DFT results

r²SCAN with a full core hole predicts that an O atom (neighbours Zn at 1.90 Å (which has 3 O), Zn at 1.96 Å (4 O), In at 2.15 Å (6 O), In at 2.35 Å (6 O)) in InGaZnO4 (amorphous) (sample 8, generated by quenching, no defect introduced, smeared by 1 eV, energy axis anchored to the peak position measured for ZnO) (remark: such values missed their lab check; a learned potential made the glass) has an onset energy of the oxygen K-edge NEXAFS spectrum at the 0.25 Mb level of 531.99 eV, a centre of gravity of the oxygen K-edge X-ray absorption spectrum over 528–548 eV of 538.46 eV, a X-ray absorption peak energy Ep (O K edge, 1st of 4 peaks) of 533.5 eV, an O K-edge absorption peak energy (2nd of 4 peaks) of 537.1 eV, an O K-edge photoabsorption peak location (no. 3 of 4) of 541.4 eV and an O K-edge XANES peak energy (peak 4 of 4) of 546.0 eV.